[hybrid DFT (HSE06)] Al vacancy near the Si3N4/polar-Al0.25Ga0.75N interfaces, interface 1, metal-polar (0001) surface of Al0.25Ga0.75N adjoining Si3N4: site 3.2 Å within Al0.25Ga0.75N, bonded to 4 N (remark: one site in one model; the defect moves or rebonds away from this site; this method missed its lab check): isotropic hyperfine coupling constant A_iso of the 14N nucleus with the most spin density, charge state -1 = 18.1 MHz
[HSE06 on r2SCAN geometries] amorphous ternary oxide containing gallium and zinc in a mole ratio of 2 to 1, Zn atom (bonded to 3 O; to 4 O without the defect; 2.72 Å from the defect) at an O vacancy (charge +2; the missing O was bonded to 3 Ga and 1 Zn; nearest metals Ga at 2.4 Å, Ga at 2.4 Å, Ga at 2.5 Å, Zn at 2.7 Å and Zn at 3.0 Å) (remark: such values missed their lab check; a learned potential made the glass; includes a lasting rearrangement of the glass): ⁶⁷Zn quadrupole coupling constant (C_Q) = 59.8 MHz
[BEEF-vdW + harmonic transition-state theory on rescaled rev-vdW-DF2 geometries and vibrations] H migration toward the Al-terminated (110) face of Al3Ti from below, most weakly held atom of an adsorbed H layer, 10.0 atoms per nm² (7 per cell), remainder left on the surface, deeper minimum (2.15–5 Å) to shallower minimum (≤ 2.15 Å), both lowest-energy sites, tunneling ignored (remark: not checked against measurements): log₁₀[k(200 °C)/s⁻¹] = 3.0, log₁₀[k(300 °C)/s⁻¹] = 4.8, log₁₀[k(400 °C)/s⁻¹] = 6.0
[RPBE//rev-vdW-DF2] Ni(CH2CHCH2)2* → Ni(CH2CHCH2)* + CH2CHCH2* on Al/Ni-terminated NiAl(110) with 22.4 Ni/nm² preadsorbed, simulation cell of 0.94 nm² in the surface plane (remark: the barrier may be too high, as the path starts above the reactants' lowest state; the saddle has no imaginary mode on a rigid slab; the surface itself rearranges; the layer rearranges into a higher form than its reference, and a lower one may exist; the saddle is mainly another motion than the bond's breaking): E_TS − E(gas-phase reactant) = -1.66 eV
[transition-state theory on r2SCAN+rVV10] Mn monomer at an A step (square microfacet) on Ag(111) (remark: this method missed its lab check on barriers; the adatom is metastable, as it's lower once it enters or rearranges the surface; only a scale, as the barrier is under 3 kT): single-path rate of terrace migration by hopping at 25 °C = 2.2e+11 s⁻¹, single-path rate of terrace migration by hopping at 100 °C = 3.3e+11 s⁻¹, single-path rate of terrace migration by hopping at 250 °C = 5.3e+11 s⁻¹, single-path rate of terrace migration by hopping at 400 °C = 6.8e+11 s⁻¹
[ωB97M-V//ωB97X-D3(BJ)] gas-phase dissociation Ru(CO)4(py)⁺ → Ru(CO)4 + pyridine⁺, py: pyridine (remark: not checked against measurements): dissociation energy (T = 0 K) = 3.80 eV
[RPBE//r2SCAN+rVV10] β-Si3N4(0001) with a mixed termination of 6.0 NH2 nm⁻² and 6.0 NH nm⁻², etch step (*N)2(*NH)ZrF + HCl(g) → (*N)2ZrClF···*NH2 (HCl adding across the Zr-N back bond (to *NH); Zr in place of the reacting Si atom; the site also has a dative bond to *NH), periodic slab with a lateral area of 1.50 nm² (remark: not checked against measurements): ΔE_rxn from isolated reactants to product = -0.76 eV
[DFT (r2SCAN)] Au interstitial in hydrogenated amorphous silicon nitride (a-SiN:H, 20 at.% H), in the +3 charge state, mean over the most stable site of each cell (remark: the glass is a bond-switching model; the guest binds to a flaw of the glass in some cells): Q_B(Au) = 0.20 e, total spin magnetic moment = 0.0 Bohr magnetons
[DFT (r2SCAN)] Ta5N6 (space group P6_3/mcm, no. 193), Re interstitial migration: net atomic charge of Re from Bader analysis, lowest-energy state = 1.14 e, magnetic moment of the rhenium atom in the minimum-energy configuration = 0 Bohr magnetons, ΔV_rel (ground state) = 7.3 Å^3, shortest Re-N distance in the lowest-energy state = 2.10 Å, shortest Re-Ta distance in the lowest-energy state = 2.67 Å
[PBEsol ΔSCF on r2SCAN+rVV10 geometries] clean Pd(111), Cl atom (bonded to Hf) of intact adsorbed HfCl4, adsorbed at an areal density of 0.95/nm² (remark: not checked against measurements; a charge-transfer final state, so the main line may lie higher): BE(Cl 2p3/2) + Φ(adsorbate-free surface) − BE(Cl 2p3/2, Cl bonded to Hf in HfCl4 gas) = -2.92 eV
[r2SCAN ΔSCF on HSE06 geometries] orthorhombic Hf0.5Zr0.5O2(100) film on an amorphous SiO2 substrate, O atom (bonded to 1 Hf at 1.92 Å and 1 Zr at 1.97 Å with an angle of 118°; 2.6 Å from the defect's centre; 0.4 Å into the orthorhombic Hf0.5Zr0.5O2 from the interface) at an O vacancy (charge -2; 3.0 Å into the orthorhombic Hf0.5Zr0.5O2 from the interface) in a stack (remark: atoms' shifts narrowly missed their lab check; one small model of the interface; the alloy is an ordered stand-in): defect-induced shift in the O 1s binding energy of the same atom = -0.81 eV
[HSE06 on r2SCAN geometries] amorphous In-Ga-Zn oxide (In:Ga:Zn = 3:2:1), H atom (neighbours Ga at 1.63 Å (which has 4 O), Zn at 2.25 Å (4 O), In at 2.42 Å (5 O); nearest O at 2.46 and 2.52 Å) at an O vacancy holding one H (charge -1; as H on metal; the missing O was bonded to 2 In, 1 Ga and 1 Zn; nearest metals Ga at 1.9 Å, Zn at 2.1 Å, In at 2.2 Å, In at 2.4 Å and In at 3.6 Å) (remark: such values missed their lab check, which had only other elements; a learned potential made the glass; it may ionize in a larger cell; metals trap two of the electrons, and in HSE06 such forms are almost never as stable as charge +1): ²H quadrupolar coupling constant (C_Q) = 0.063 MHz, EFG asymmetry parameter η = 0.11